Simulation summary

- Ga4P2AsSb (Pm), neutral Ga vacancy (next to 2 As, 1 P and 1 Sb), 32-atom cell, from the pure elements: r2SCAN (remark: doubtful) formation energy 2.51 eV
- gray selenium, substitutional copper (Cu$_{Se}$), 3.7% Cu substitution: HSE06 theoretical largest energy gap near the Fermi level 0.675 eV, theoretical electronic gap between occupied and empty levels 0.000 eV; vs observed: undoped Se (P3121): band gap = 1.74 eV